DFT results

formula	symmetry	system	method	result
Ge5STe4	R-3m	-	HSE06	strong-absorption onset (α = 10 μm⁻¹) 0.816 eV; R(589 nm) 77.79 %; refractive index at a wavelength of 589 nm 5.186; k (589 nm) 7.425; refractive index at a wavelength of 193 nm 1.022; k (193 nm) 1.190
Sn2MoZrS8	C2/m, #12	+2.4% axial strain in the [100] direction	PBEsol	calculated band gap 0.00 eV
PbFCl-type ErOCl	-	-	PBEsol	largest single-site spin moment (m_max) 2.807 Bohr magnetons
MoCu2B4	Immm	+2.25% uniaxial strain along [010], other dimensions held	PET-OMat-S (machine-learned potential)	elastic strain energy 4.338 meV atom⁻¹; uniaxial stress σ (positive in tension) 6.860 GPa